Calculated properties

Na₂MoTe₄O₁₂ (C2/c), (110) face by r²SCAN -> specific surface energy 0.3 J/m²
TiFe₂Ni₈Ga₄Ge (P4/mmm), (221) face by r²SCAN -> specific surface energy 1.8 J/m²
Tl₂WO₄ (C222₁), (001) face by r2SCAN+rVV10 -> specific surface energy 0.2 J/m²
Lu₈Sc₇In₄HfN₂₀ (R3m), (01-15) face by r²SCAN -> specific surface energy 1.2 J/m²
ZnBeTe₂ (P-4m2), (100) face by r2SCAN+rVV10 -> specific surface energy 0.5 J/m²
Ba2Cu5Si2 (C2/m), (001) surface by r²SCAN -> specific surface energy 0.7 J/m²
Hg₅Ga₂Se₈ (P-4), (101) face by r²SCAN -> specific surface energy 0.3 J/m²
MgTiOsIr (F-43m), (100) surface by r²SCAN -> specific surface energy 2.6 J/m²
K₃Sc₄Te₈ (P6₃/mmc), (20-21) face by r2SCAN+rVV10 (remark: perhaps lowered by a distortion) -> specific surface energy 0.5 J/m²
BaLa₂O₄ (R-3m), (0001) face by r2SCAN+U -> specific surface energy 0.8 J/m²
Cs₆Ga₁₃Al₄Si₄As₁₃ (F-43m), (111) face by r2SCAN+rVV10 -> specific surface energy 0.6 J/m²
Ba₉Sn₁₁O₃₀ (P1), (001) face by r²SCAN -> specific surface energy 1.1 J/m²
ordered In₁.₅Ga₀.₅S₃ (I4₁/amd), (112) face by r²SCAN -> specific surface energy 0.4 J/m²
SnGeSe4 (I-4), (112) surface by r2SCAN+rVV10 -> specific surface energy 0.6 J/m²
CaLaAlHfO6 (Pc), (112) surface by r²SCAN -> specific surface energy 1.4 J/m²
Pt₇IrO₁₅F (P3₁), (0001) face by r²SCAN (remark: may be polar) -> specific surface energy 1.4 J/m²
Tc₃Co (P6₃/mmc), (20-21) face, no spin by r²SCAN -> specific surface energy 3.1 J/m²
La₃Ni₄O₁₂ (R-3c), (10-11) face by r²SCAN -> specific surface energy 1.0 J/m²
LaB₂C₂ (P4/mbm), (101) face by r²SCAN -> specific surface energy 1.7 J/m²
Ga₁₃SbAs₇P₇ (R3), (10-11) face by r²SCAN (remark: may be polar) -> specific surface energy 0.7 J/m²
Y2MgAs2Te (P4/nmm), (001) surface by r²SCAN -> specific surface energy 0.2 J/m²
KNaTa2O6 (Fm-3m), (311) surface by r²SCAN -> specific surface energy 1.1 J/m²
Ga₂Al₄O₉ (P-3c1), (11-23) face by r²SCAN -> specific surface energy 1.9 J/m²
BaNi₄O₈ (R-3m), (01-15) face by r²SCAN (remark: may be polar) -> specific surface energy 0.8 J/m²